DFT results

α-cristobalite SiO2(101) with 4.9 single silanols per nm², reaction O-Zr(MeCp)2(OMe)* + H2O → O-Zr(MeCp)2(OH)* + MeOH (co-reactant's ligand exchange; following O-H* + Zr(MeCp)2Me(OMe) → O-Zr(MeCp)2(OMe)* + CH4; the grafted Zr is bonded to one O of the surface), 1.63 nm² cell | transition-state theory on r2SCAN+rVV10 (remark: this method missed its lab check on barriers; a higher saddle may lie on the way) | lg(k/s⁻¹) for passage over the barrier from the adsorbed state at 300 °C 5.9 | lg(k/s⁻¹) for passage over the barrier from the adsorbed state at 400 °C 6.8
amorphous Ga-Zn oxide (Ga:Zn = 1:5), Zn atom (bonded to 4 O; 3.45 Å from the defect) at interstitial H (charge -1; as H on metal; nearest metals Zn at 1.7 Å, Zn at 1.7 Å, Zn at 2.2 Å, Zn at 2.8 Å and Zn at 3.4 Å) | LAK on r2SCAN geometries (remark: such values missed their lab check; a learned potential made the glass; usually not the lowest form at this charge; the sign means little, as η is near 1) | nuclear quadrupole coupling constant C_Q of ⁶⁷Zn 16.4 MHz
monoclinic HfO2 in P21/c, Li_{i}–Sr_{Hf} complex, charge 0, spin 1/2, about C1 symmetry, nucleus: Hf with 7 O at 2.02 to 2.21 Å, 2.2 Å from the atom with the most spin | r2SCAN on HSE06 geometries (remark: this charge is never the stable one) | spin-up minus spin-down electron count in the atom's Voronoi cell -0.004 electrons
amorphous indium zinc oxide with an atomic In:Zn ratio of 5:1, In atom (neighbours O at 2.04, 2.11, 2.15, 2.19 and 2.55 Å; nearest metal In at 3.21 Å; 2.26 Å from the defect) at an O vacancy with one H 2.6 Å away (charge 0; as H on metal; the missing O was bonded to 3 In; the metals nearest to the vacant site are In at 2.0 Å, In at 2.1 Å, In at 2.3 Å, Zn at 3.3 Å and Zn at 3.3 Å) | DFT-r2SCAN (remark: not checked against measurements; a learned potential made the glass; it may ionize in a larger cell; this method's Ga and In couplings were 30 to 70% too small in two measured radicals; the isotropic part lacks core polarization; this form is never the stable one in HSE06) | A_iso(¹¹⁵In) 403 MHz | ¹¹⁵In hyperfine coupling tensor principal component (smallest in magnitude) 392 MHz | ¹¹⁵In hyperfine coupling tensor principal component (intermediate in magnitude) 394 MHz | A_max(¹¹⁵In) (hyperfine principal value of largest magnitude) 422 MHz
amorphous In-Ga-Zn oxide (In:Ga:Zn = 2:3:1), In atom (neighbours O at 2.07, 2.08, 2.09, 2.24, 2.25 and 2.41 Å; nearest metal Ga at 3.09 Å; 7.07 Å from the defect) at an O vacancy holding one H (charge 0; as H on metal; the missing O was bonded to 1 In and 2 Ga; nearest metals Ga at 1.7 Å, In at 2.2 Å, Ga at 2.4 Å, Ga at 3.4 Å and Ga at 3.8 Å) | LAK on r2SCAN geometries (remark: a learned potential made the glass; this form is never the stable one in HSE06) | spin-up minus spin-down s-electron count in the atomic PAW sphere 0.002 electrons | spin-up minus spin-down p occupancy of the atom's PAW sphere 0.003 electrons | d spin density integrated over the atom's PAW sphere 0.002 electrons
4H-SiC, Pt_{i}, 4H polytype, charge -1, spin 1/2, about C1 symmetry, nucleus: C with 4 Si at 1.85 to 1.89 Å, 1.85 Å from the atom with the most spin | DFT-HSE06 | A(¹³C) principal value (smallest in magnitude) 22.7 MHz | ¹³C hyperfine tensor eigenvalue with the second-largest absolute value 23.0 MHz | A(¹³C) principal value (largest in magnitude) 35.3 MHz | part of the ¹³C hyperfine constant a_iso due to core-electron spin polarization -3.15 MHz
pristine (-111) facet of m-ZrO2, N atom (bonded to N) of intact adsorbed N2O, adsorption density 0.75 nm⁻² | r2SCAN on r2SCAN+rVV10 geometries | N Bader charge (ground state) 0.48 e
cubic BAs, Y_{B}, relaxed off-site Y configuration, +2 charge state | DFT-HSE06 (remark: rough, as its electronic state depends on the k-points) | yttrium–arsenic separation (2 closest As atoms neighbouring Y or its initial position) 2.53 Å | Y–As distance for the 3rd nearest As atom among the neighbors of Y and of its initial site 2.54 Å | yttrium–boron separation (2 closest B atoms neighbouring Y or its initial position) 2.71 Å | Y–B distance for the 3rd nearest B atom among the neighbors of Y and of its initial site 2.75 Å | interatomic distance between Y and the 4th nearest of the arsenic atoms neighboring it or its starting position 2.87 Å
the reaction CH3CH(CH3)NCHCH3* → CH3CH(CH3)NCCH3* + H* on Al-terminated Ni2Al3(10-11) | rev-vdW-DF2 | r(C···H) of the scissile bond in the transition structure 1.56 Å | ν‡ (magnitude of the imaginary frequency, fixed slab) 715 cm⁻¹ | total net Bader charge of the adsorbed species in the TS geometry -1.56 e | ZPE correction to Ea,fwd -0.15 eV
transition state of the gas-phase protolysis Ni(CH2CHCH2)Cp + HN(CH3)2 → Ni(N(CH3)2)Cp + CH3CHCH2, on the triplet surface | ωB97X-D3(BJ) | length of the developing hydrogen–carbon bond 1.32 Å | Mayer bond order between the bond-forming H and C atoms 0.67
an N dangling bond (backed by two Si) near the interface of Si3N4 on Si(001), 1.6 Å into the amorphous Si3N4 from interface 1, total charge +1, reaction: N-H → bare N + H in a nearby bond | HSE06 + transition-state theory with a kT/h prefactor (remark: one path at one site in one model; the bonds that change differ from those named; a carrier stays in the bands, so the reacting atoms have another charge; not checked against measurements) | log10 kf (kf in s⁻¹, ZPE-corrected) at 125 °C -15.4 | log10 kf (kf in s⁻¹, ZPE-corrected) at 400 °C -3.6
2×2 In adatom structure of clean InN(0001), neutral Be atom on In's site, periodic surface cell, 1.30 nm² | r2SCAN+rVV10 (remark: includes a rearrangement of the surface; the polar slab has an unscreened field; the reference's carrier lies at the surface, so it depends on that one's depth) | Bader charge of the Be atom (in an adatom's place) 1.25 e
W in Pm-3n, P migration by the interstitial mechanism, at the highest saddle for diffusion in three dimensions, P next to 5 W | DFT-r2SCAN | lower local-mode energy ħω_⊥ of phosphorus transverse to the path (frozen host) 43 meV | vibrational quantum of P for the higher of two modes orthogonal to the reaction coordinate (rigid host) 80 meV
amorphous Al2O3 with 7.2 OH per nm², C atom (in C12H33N4Zr; bonded to 3 H and N; one of 4 alike) of reacted Zr(NEtMe)4 (turned into C12H33N4Zr (with H from the slab, on O)), coverage 0.45 per nm² | r2SCAN on r2SCAN+rVV10 geometries (remark: one small patch, and a learned potential made the glass; the surface is metastable, as it has a lower form; other products may be lower) | C Bader charge (ground state) 0.36 e | QTAIM charge of C in the presence of the core hole, including the hole's charge -0.75 e | Bader electrons gained by the adsorbate upon core-hole creation (overestimates the charge transfer) 0.07 | peak-to-peak variation of the initial-state carbon 1s shift among like atoms 0.23 eV
amorphous In-Ga-Zn oxide (In:Ga:Zn = 2:1:2), O atom (bonded to 1 In, 1 Ga and 2 Zn; 3.18 Å from the defect) at two interstitial H from a split H2 (charge 0; as one H on metal and a hydroxyl; the metals nearest to either H are In at 1.9 Å, Zn at 2.4 Å, Zn at 2.4 Å, Zn at 2.5 Å and Zn at 2.5 Å) | HSE06 on r2SCAN geometries (remark: such values missed their lab check; a learned potential made the glass) | ¹⁷O quadrupole coupling constant (C_Q) 2.55 MHz
the reactant complex of the gas-phase ligand exchange AlH(CH3)2 + BBr3 → AlH(CH3)Br + BBr2CH3, singlet | ωB97X-D3(BJ) | S − ΣS(free reactants) at 298 K, 1 bar -168.2 J/(mol K) | Al–B distance for the extra bond between the two reactants 2.52 Å | Al-B Mayer bond order (extra bond between the reactants) 0.14 | H–B distance for the extra bond between the two reactants 1.25 Å | H-B Mayer bond order (extra bond between the reactants) 0.63 | Hirshfeld charge of the first reactant fragment 0.15 e
the reaction CH3CHNCH3* → CH3CNCH3* + H* on Co/Si-terminated CoSi2(110) | optB88-vdW//rev-vdW-DF2 (remark: not checked against measurements) | ΔE of reaction with adsorbates at infinite separation -0.08 eV
H loss from adsorbed CH3CH2I to give CH2CH2I* and H* on Mo(110) after preadsorption of 2.3 C5H5 per nm², cell cross-section 1.75 nm^2 | r2SCAN+rVV10//rev-vdW-DF2 (remark: the same calculation in rev-vdW-DF2 missed its lab check on clean surfaces' barriers; an adsorbed state may be short-lived; the saddle is mainly another motion than the bond's breaking; further bonds break past the saddle) | reverse reaction barrier with respect to separately adsorbed products 0.19 eV
substitutional tin on an zirconium site in a-Cu50Zr50, averaged over the different sites | RPBE on r2SCAN geometries (remark: not checked against measurements; a learned potential made the glass; only 1 site gave a value; sites were chosen for an easy hop of the host's atom) | energy gained on bringing a Zr vacancy from far away to a neighbouring site 0.05 eV | Em into a neighbouring V_Zr 0.44 eV
NbB2 in P6/mmm, O migration by the interstitial mechanism | DFT-r2SCAN (remark: not checked against measurements; the real crystal is probably full of vacancies, unlike this ideal one) | migration barrier for 3D diffusion without ZPE correction 1.35 eV | zero-point-corrected energy barrier to three-dimensional migration 1.30 eV
molybdenum silicide MoSi2 in I4/mmm, vacancy-assisted K migration, occupying the Si lattice site, associated with a missing Si atom | RPBE on r2SCAN geometries (remark: the same calculation in r2SCAN missed its lab check; may not be converged with the cell's size) | activation energy for diffusion with a frozen-in vacancy concentration 0.26 eV
the gas-phase ligand exchange GeH4 + SiCl4 → GeH3Cl + SiHCl3 | ωB97M-V//ωB97X-D3(BJ) (remark: not checked against measurements) | enthalpy of activation at 298 K (singlet pathway, from separated reactants) 202.0 kJ mol⁻¹
O-decorated Σ5(001) twist GB in fcc-Al, at interstitial sites, 1.25 atoms nm⁻² of solute | PBEsol + Landauer transport (remark: the same calculation in r2SCAN missed its lab check on pure metals' clean boundaries; the solute changed the boundary's structure; may not be converged) | increase in resistance-area product over the clean boundary 0.056 fΩ m² | specific resistance (resistance × area) 0.278 fΩ m² | mean electron reflectivity 30.0 % | Landauer–Büttiker conductance per unit area 1.078 ×10¹⁵ S/m²
the reaction CH3OH* → CH3* + OH* on Ir(211) precovered with 9.1 CO per nm², 1.09 nm² cell | RPBE//rev-vdW-DF2 (remark: only an estimate, as no saddle converged) | reverse reaction barrier with respect to separately adsorbed products 1.36 eV | apparent activation barrier, referenced to the gas-phase reactant 2.55 eV | transition-state energy relative to that on the clean surface, both referenced to the gas phase 1.22 eV
beta-Si3N4, Ag_{Si}, charge -2, spin 1/2, about Cs symmetry, nucleus: Si with 4 N at 1.65 to 1.76 Å, 3.14 Å from the atom with the most spin, mean of 2 alike | PBEsol on HSE06 geometries (remark: the isotropic part lacks core polarization) | ²⁹Si Fermi contact term 1.81 MHz | ²⁹Si anisotropic HFCC A_aniso (A∥ = A_iso + 2A_aniso) -0.90 MHz
amorphous gallium zinc oxide with an atomic Ga:Zn ratio of 1:1, O atom (bonded to 1 Ga and 2 Zn; 3.34 Å from the defect) (the lower in coupling of 2 such) at an O vacancy (charge 0; the missing O was bonded to 1 Ga and 3 Zn; nearest metals Zn at 1.5 Å, Zn at 1.6 Å, Zn at 1.9 Å, Ga at 1.9 Å and Zn at 3.7 Å) | LAK on r2SCAN geometries (remark: such values missed their lab check; a learned potential made the glass) | ¹⁷O quadrupole coupling constant (C_Q) 4.85 MHz
reaction Al(N(CH3)2)3* → Al(N(CH3)2)2* + N(CH3)2* on Al/Sc-terminated Al3Sc(111) precovered with 10.3 Sc per nm², cell cross-section 2.03 nm^2 | harmonic transition-state theory on optB88-vdW//rev-vdW-DF2 (remark: the same calculation in rev-vdW-DF2 missed its lab check on clean surfaces' barriers; the surface itself rearranges; may be too fast, as any rise to the separated fragments isn't counted) | log10 of the forward rate constant in s⁻¹ at 200 °C 10.5 | log10 of the forward rate constant in s⁻¹ at 300 °C 10.9 | log10 of the forward rate constant in s⁻¹ at 400 °C 11.2 | reactive sticking coefficient at 300 °C (log10) 0.0
sphalerite ZnTe, C_{Zn}, electrically neutral | DFT-HSE06 (remark: from a small supercell, whose images affect the defect strongly) | isotropic on-site force constant of C 6.5 eV/Å²
interstitial oxygen near the interface between SiO2 and Si(001), 2.8 Å into the Si from interface 1, bonded to 2 Si at charge 0 | DFT-r2SCAN (remark: one site in one model; shallow levels aren't counted) | single stable charge state over the full range of EF in the Si gap 0.00 e
Ni(111) + adatom, reaction NiCl2* + N2H4(g) → NiCl2(N2H4)* at the added Ni atom (originally bonded to 3 Ni), 1.30 nm^2 surface supercell | r2SCAN+rVV10 (remark: not checked against measurements; a state may be metastable) | ligand-uptake reaction energy -1.29 eV
the reaction RuCl2(CO)3* + AlH3* → RuCl(CO)3* + AlH3Cl* on Al/Ru-terminated RuAl(110) | RPBE//rev-vdW-DF2 (remark: a much lower path may exist; the path's real top is probably higher; only an estimate, as no saddle converged) | activation energy relative to the separately adsorbed reactants 2.26 eV
H-covered Si(110), band of the Si-H stretch of SiH bonded to Ge and two Si (2 modes per cell) at the reacting site before the step H* + H* → H2(g) (at two bonded surface atoms (Si-H and Ge-H)), 1.3 nm² cell | r2SCAN+rVV10 (remark: not checked against measurements) | infrared band strength per cell for out-of-plane polarisation 21 km/mol